First-principles data

GGA-PBEsol predicts that an Er_Ga center in GaSb (gallium(III) antimonide) (neutral, Er relaxed off the site, like an interstitial beside a vacancy) (remark: from a small supercell, whose images affect the defect strongly; the host's gap nearly or wholly closes in this functional) has an Er–Ga stretching force constant for the 3 nearest Ga atoms among the neighbors of Er and of its initial site of 3.0 eV/Å², an Er–Sb stretching force constant for the 3 nearest Sb atoms among the neighbors of Er and of its initial site of 4.1 eV/Å², a longitudinal spring constant between erbium and its 4th through 6th nearest antimony atoms among the neighbors of its relaxed and initial positions of 1.6 eV/Å² and a radial force constant for the 7th shortest Er–Sb contact (counting Sb atoms neighbouring Er or its unrelaxed site) of 0.3 eV/Å².